DFT results

Formula & Case & Functional & Remark & Quadrupole coupling C_Q of ¹¹⁵In [MHz] & Field-gradient asymmetry η \\
\hline
low-density amorphous InGaZnO₄ (5.24 g/cm³) & In atom (bonded to 5 O; 2.64 Å from the defect) at interstitial H (charge +1; as a hydroxyl; nearest metals In at 2.6 Å, Zn at 2.7 Å, Zn at 2.7 Å, Zn at 2.7 Å and Ga at 3.3 Å) & r2SCAN & such values missed their lab check, which had only other elements; a learned potential made the glass & 212 & 0.79 \\